DFT results

Al<sub>Ga</sub> (site 3 of 3) in InGa<sub>5</sub>Sb<sub>6</sub> (P-4m2, no. 115) (site fraction 1/10) was studied in r²SCAN, where its lattice constant a equals 4.386 Å, its lattice constant c equals 18.66 Å, its mean distance from the doped site to its 4 nearest neighbours equals 2.678 Å and its change in volume per atom equals 0.192 %. The (100) surface of ScZrTiAl (P4/nmm) (6.2 Å film) was studied in GGA-PBEsol, where its surface energy equals 1.71 J/m2. Within r²SCAN+rVV10, the La<sub>5</sub>CoAu<sub>2</sub>(010) surface (Pbam, no. 55) (12.4 Å thick layer) is found to have a density of states within about 0.2 eV of the Fermi level of 0.939 states/eV per atom. V substituting for Ti in Zr2Ti3Ir (R-3m) (1 in 12) was studied in r²SCAN, where its lattice constant a equals 5.564 Å, its lattice constant c equals 12.21 Å, its mean distance from the doped site to its 12 nearest neighbours equals 2.892 Å and its change in volume per atom equals -0.870 %. Within HISS, a sheet of BiAsSe3 (R3m) (1 layer) is found to have a calculated smallest direct gap of 1.768 eV. ordered Zn<sub>0.5</sub>Cd<sub>0.5</sub>O (Cm, no. 8) was studied in mTASK, where its calculated band gap equals 1.34 eV. The (101) surface of Mg5Sc4 (I4/mmm) (8.4 Å film) was studied in HSE, where its calculated band gap equals 0.00 eV. An atomically thin sheet of ordered Hf<sub>0.5</sub>Ti<sub>0.5</sub>Se<sub>1.25</sub>Te<sub>0.75</sub> (Pm, no. 6) (3-layer slab) was studied in vdW-DF-cx, where its work function equals 5.14 eV. Within r²SCAN+rVV10, the Ni<sub>3</sub>Ag<sub>3</sub>Sn<sub>2</sub>(11-20) surface (R-3m, no. 166) (10.9 Å thick layer) is found to have a density of states within about 0.2 eV of the Fermi level of 0.477 states/eV per atom. Within r²SCAN, ordered Hf<sub>0.5</sub>Ti<sub>0.5</sub>Au (C2/m, no. 12) is found to have a density of 14.19 g/cm³, a mean distance to the nearest neighbour of 2.849 Å, a lattice constant a of 9.363 Å, a lattice constant b of 6.264 Å, a lattice constant c of 6.793 Å and a β of the conventional cell of 133.2 °. C14 NbMn<sub>2</sub> was studied in GGA-PBEsol, where its density of states within about 0.4 eV of the Fermi level equals 1.450 states/eV per atom. Neutral Au<sub>Al</sub> in Au<sub>2</sub>Al (I4<sub>1</sub>/amd, no. 141) (30-atom host supercell, Au-rich regime) was studied in GGA-PBEsol, where its formation energy equals 0.19 eV.